crystal  symmetry  theory  remark  bulk over shear modulus  longitudinal sound speed [km/s]  transverse sound speed [km/s]  mean sound speed [km/s]  Debye temperature [K]  minimum lattice thermal conductivity [W/(m K)]
MgCu₄Ge₂  R3̄m  r²SCAN  metallic, and in good metals electrons carry most of the heat  3.78  4.25  1.88  2.12  258  0.74
CrSn₃(PO₄)₆  R3  r²SCAN  -  1.62  5.57  3.24  3.60  452  1.2
Sc₄RhZn₂Al  R3̄m  r²SCAN  metallic, and in good metals electrons carry most of the heat  2.11  5.54  2.98  3.33  377  0.93
Y₂FeCu  Amm2  r²SCAN  metallic, and in good metals electrons carry most of the heat  2.29  4.30  2.26  2.53  269  0.63